DFT results

Task: estimate the DFT-LDA result for a selenium-on-oxygen substitution (next to 2 Ta) in cubic pyrochlore calcium pyrotantalate (substituted fraction x = 1/28) (remark: doubtful: it includes the strain energy of another functional's geometry).
Answer: substitution energy 6.39 eV